Compound; Symmetry; Method; Calculated band-gap energy [eV]
MgBi2Te4; R-3m; HSE06; 1.2
MgBe2H6; C2; DD-r²SCANH; 7.9
SnK2Br6; R-3; HSE06; 2.6
CsPbCl3; P63mc; HSE06; 4.1
LiCuSbO4; Imma; HSE06; 3.3
ZnLu2Se4; Fd-3m; HSE06+D3; 1.1
AlO2H; P21; HSE06; 6.2
SiONH; P32; HSE06; 6.5
CoKF4; Pnma; r²SCAN+U; 2.7
Zr2V3Sb; P63/mmc; GGA-PBE; 0.0
KBr2F; P4/mmm; DD-r²SCANH with spin-orbit coupling; 3.7
BaMgSi2O6; I4/m; HSE06; 5.3